DFT results

At the HSE06-D3(BJ)//r2SCAN+rVV10 level, the reaction O-Ni(dmamp)* + H2O → O-Ni(OH)* + Hdmamp (co-reactant's ligand exchange; following O-H* + Ni(dmamp)2 → O-Ni(dmamp)* + Hdmamp; the grafted Ni is bonded to one O and one OH of the surface; dmamp = 1-dimethylamino-2-methyl-2-propoxo) on SiO2(101) surface (α-cristobalite) bearing 4.9 OH/nm² as single silanols (A = 1.63 nm² per surface cell) (remark: r2SCAN+rVV10 missed its lab check on barriers; a lower path may exist; a spin crossing wasn't calculated; its electronic state is in doubt; the reference surface isn't in its lowest form; the reference surface relaxed to a lower form) shows a ΔE_TS with reactants at infinite separation as reference of 0.14 eV.
According to rev-vdW-DF2 on r2SCAN+rVV10 geometries, the reaction Hf-O + HBr → Hf-Br + H-O of one molecule with one Hf-O bond in non-crystalline HfSiO4 (at one representative 2.11 Å Hf–O bond, attacked Hf coordinated by 6 O, leaving O by 1 Si and 2 Hf at 92° and 135° to that bond) (remark: barely checked against measurements; a learned potential made the glass; probably about 0.2 eV too low, to judge by coupled cluster on molecules; the search is unsure in glasses with a metal; the attacked bond doesn't fully break) has an energy of the transition state with respect to the separated reactants (free molecule and glass) of 1.64 eV.
According to HSE06-D3(BJ)//r2SCAN+rVV10 with a ωB97M-V cluster correction, the etch step (*N)3Si(NH2) + HCl(g) → (*N)2SiCl(NH2) + *NH (HCl breaking the Si-N back bond) on β-Si3N4(10-10) with 4.5 NH2 and 4.5 NH per nm² (1.32 nm² cell) (remark: r2SCAN+rVV10 missed its lab check on barriers; a higher saddle may lie on the way; the saddle covers only a later part of the step) has a saddle-point energy relative to the separated-reactant asymptote of 0.83 eV.